| Formula | Symmetry | Case | Method | Remark | Result | lab value |
|---|---|---|---|---|---|---|
| monoclinic Ir1 Ni1 Ru2 Si8 | P2/m | - | PET-OMat-S (machine-learned potential) | - | volume 14.9 Å³/atom | - |
| rhombohedral Al1 Ni1 | R-3m | Zn atom occupying an Al lattice site, 1 out of 16 | PBEsol | doubtful | substitution energy 0.48 eV | - |
| trigonal Hf2 Se1 Te3 | P3m1 | - | LDA | - | density of states within about 0.4 eV of the Fermi level 0.280 states/eV per atom | - |
| Bi2O2Se | I4/mmm | (101) surface, 7.4 Å film | PBEsol | - | ionization energy 4.76 eV | Bi2O2Se (I4/mmm): ionisation energy 5.1 eV (n-type, valence band level) |
| tetragonal Ba2 Mg1 | I4/mcm | neutral Mg vacancy, 24 atoms/cell | PBEsol | - | density of states within about 0.4 eV of the Fermi level 1.548 states/eV per atom | - |
| Ga2SeS | P-3m1 | neutral Ga-on-Se antisite (site 1 of 2), 48-atom cell, from the pure elements | PET-OMat-S+D3(BJ) (machine-learned potential) | - | defect formation energy 2.96 eV | - |
| tetragonal YOCl | P4/nmm | (100) surface, 7.8 Å film | LDA | - | electron affinity 1.70 eV | - |
| monoclinic Bi1 S3 Sb1 | P2_1/m | - | LDA | - | mean electron mass 0.20 m_e | - |
| rhombohedral Ge1 Se1 Sn1 Te1(010) surface | R3m | 4.2 Å slab | PBEsol | - | ionization energy 4.71 eV | - |
| TaNbCTe | Imm2 | (100) surface, 4.8 Å film | PBE | - | density of states within about 0.2 eV of the Fermi level 0.848 states/eV per atom | - |
| SnSSe | - | sheet | PBEsol | doubtful | ionization energy 6.30 eV | - |
| cubic Ga1 In3 P4 | P-43m | - | PET-MAD-S 1.6+D3(BJ) (machine-learned potential) | - | transverse speed of sound in a polycrystal 2.747 km/s; elastic Debye temperature 316.5 K | - |
| baddeleyite-type NbNO(001) surface | - | 5.1 Å slab | MACE-MPA-0 (machine-learned potential) | - | surface energy 1.07 J/m2 | - |
| tetragonal WSi2 | I4/mmm | Mo atom occupying a W lattice site, doped at 1 in 9, biaxially strained by -1.2% in the (001) plane | rev-vdW-DF2 | - | density of states within about 0.4 eV of the Fermi level 0.139 states/eV per atom | - |
| InGaSSe | R3m | - | LDA | - | computed band gap 0.51 eV | - |
| α-Sn | Fd-3m | neutral Sn vacancy, 32-atom cell, from the pure elements | PBE | - | defect formation energy 1.94 eV | Sn (I41/amd): vacancy formation energy 0.5 eV (polycrystal, cast sample, positron annihilation) |